First-principles data

According to r²SCAN-D4/SMD//B3LYP-D4, the aqueous cleavage of the Si-N bond of Si(OH)3-N(SiH3)2 (a cluster model of silicon nitride) by HF with H3PO4 (3 further explicit waters, etchant at 1 mol/L, its parts already together, an alternative to the lowest path found, associative path) (remark: this method missed its lab check; ωB97M-V's Si-N barriers are far below those from measured etch rates) has a free energy of activation ΔG<sub>act</sub> (25 °C, max. rise from reactants or any prior minimum) of 58.8 kJ mol⁻¹.
According to rev-vdW-DF2//r²SCAN+rVV10, HfCl4 adsorbed on a full inhibitor layer of butanethiol (bound by BuSH → C4H9S* + ½ H2; 6.1 per nm²) on bare Co(0001) (1.47 nm² cell) (remark: not checked against measurements) has an energy change on adsorption of the intact molecule (negative if bound) of -0.25 eV.
At the PBEsol ΔSCF on r²SCAN+rVV10 geometries level, a Ta atom (in C6H21HfN3O4Ta; bonded to 4 O, and to 2 O of the surface) of the adsorbed product of the step Ta-O-H* + Hf(NMe2)4 → Ta-O-Hf(NMe2)3* + HNMe2 (earlier: TaCl5 binds at O-H and loses Cl as HCl, then H2O replaces the grafted group's Cl with OH, releasing HCl (four times)) on α-cristobalite SiO2(101) with 4.9 single silanols per nm² (coverage 0.61 per nm²) (remark: not checked against measurements; the product may have lower forms; less sure, as electrons probably drifted into a level that the hole pulls down; less sure for a transition metal in a compound) shows a ΔE<sub>B</sub>(Ta 4f7/2) relative to Ta bound to 5 Cl in TaCl<sub>5</sub>(g) of -2.06 eV.
At the r²SCAN+rVV10 level, wurtzite GaN with Lu on 16.7% of the cation sites ((0001) film at -3% biaxial strain, one quasi-random Ga40Lu8N48 cell) shows a calculated density of 7.237 g/cm^3, an effective polar phonon frequency for E ⊥ c of 563 cm-1 and an effective frequency of polar phonons polarized along c of 528 cm-1.
At the PBEsol + Boltzmann transport with electron-phonon scattering level, BaPtSb in P-6m2 (remark: the same calculation in r2SCAN missed its lab check on Hall coefficients for a constant mean free path; without dispersion, so weakly bound layers or chains may lie too far apart; so anisotropic that a polycrystal's value can lie far from the mean) shows a weak-field ordinary Hall coefficient at 295 K with the magnetic field along the a axis of 3.26 ×10⁻¹⁰ m³/C, an ordinary Hall resistivity per unit field ρ<sub>H</sub>/B at 295 K for weak B along c (negative for electron-like conduction) of 5.95 ×10⁻¹⁰ m³/C, a direction-averaged ordinary low-field Hall coefficient R<sub>H</sub> at 295 K (negative for electrons) of 4.15 ×10⁻¹⁰ m³/C and a Hall mobility μ<sub>H</sub> limited by electron-phonon scattering (T = 295 K, from orientationally averaged quantities) of 7.6 cm² V⁻¹ s⁻¹.
At the DFT (r2SCAN) level, the C-H pair (C<sub>O</sub>–H<sub>i</sub>) in ordered Hf<sub>0.5</sub>Zr<sub>0.5</sub>O<sub>2</sub> in Pc (polar orthorhombic phase, alternating Hf/Zr (001) layers, charge state -1, O site coordinated by 2 Hf (2.12–2.24 Å) and 2 Zr (2.15–2.26 Å)) (remark: such values missed their lab check, which had only other elements; the frozen core may make Hf's shifts 10 to 20% too large) shows a Hf 4f E<sub>B</sub>(defective) − E<sub>B</sub>(pristine) in the initial-state picture for an atom 2.1 Å from the defect centre of -0.51 eV and a Hf 4f E<sub>B</sub>(defective) − E<sub>B</sub>(pristine) in the initial-state picture for an atom 2.8 Å from the defect centre of -0.29 eV.
According to transition-state theory on r²SCAN+rVV10, HfCl4 adsorbed on a full inhibitor layer of trimethoxy(propyl)silane (bound by Si(nPr)(OMe)3 → SiC5H13O2* + CH2O* + ½ H2; 2.0 per nm²) on clean Mo(110) surface (in-plane cell area 1.54 nm²) (remark: not checked against measurements; it binds more strongly between the inhibitors; with estimated vibrations) has an activation energy of non-dissociative desorption at 250 °C (Arrhenius) of 0.38 eV, a log10 of the pre-exponential factor for molecular desorption in s⁻¹ at 250 °C of 16.5, a log10 of the rate constant for non-dissociative desorption in s⁻¹ at 150 °C of 11.9 and a log10 of the rate constant for non-dissociative desorption in s⁻¹ at 250 °C of 12.8.
At the DFT (r2SCAN) level, an O atom (neighbours Ga at 1.90 Å (which has 4 O), In at 2.04 Å (4 O), In at 2.21 Å (6 O), In at 2.48 Å (6 O); 3.36 Å from the defect) at an O vacancy (charge +1; the missing O was bonded to 3 In and 1 Ga; nearest metals In at 1.9 Å, In at 2.1 Å, Ga at 2.2 Å, In at 2.7 Å and Ga at 3.3 Å) in amorphous indium gallium oxide with an atomic In:Ga ratio of 2:1 (remark: a learned potential made the glass; this form is never the stable one in HSE06) shows a N<sub>s</sub>↑ − N<sub>s</sub>↓ in the atom's PAW sphere of 0.005 electrons and a spin-up minus spin-down p occupancy of the atom's PAW sphere of 0.049 electrons.
According to optB86b-vdW on r²SCAN geometries, Co migration by the vacancy mechanism in RuTi in Pm-3m (on Ti's site, paired with a vacancy of Ti) (remark: the same calculation in r2SCAN missed its lab check; an upper bound) has an E<sub>a</sub> for diffusion at constant c<sub>v</sub> of 2.87 eV.
At the optB88-vdW//rev-vdW-DF2 level, TaO<sub>2</sub> in I4<sub>1</sub>/a (remark: not checked against measurements) shows a formation energy from the elements of -2.86 eV per atom.
According to hybrid DFT (HSE06), an As-for-Si substitution in beta-Si<sub>3</sub>N<sub>4</sub> (charge -2, spin 1/2, about C1 symmetry, nucleus: Si with 4 N at 1.70 to 1.75 Å, 2.7 Å from the atom with the most spin) (remark: this charge is never the stable one; the isotropic part lacks core polarization) has a ²⁹Si Fermi contact term of -13.7 MHz and a ²⁹Si anisotropic hyperfine parameter b (with A∥ = a + 2b) of -1.38 MHz.
At the HSE06 ΔSCF on r²SCAN+rVV10 geometries level, an Al atom (in C2H5Al; bonded to C, and to 3 O of the surface) of reacted AlEt3 (split into C2H5Al (on O) and 2 × C2H5 (on Al)) on bare α-Al<sub>2</sub>O<sub>3</sub> (0001) substrate (surface concentration Γ = 0.73 nm⁻²) (remark: its lab check passed, but had no case like this; other products may be lower) shows an Al 2p3/2 CLS relative to the substrate component of 0.10 eV.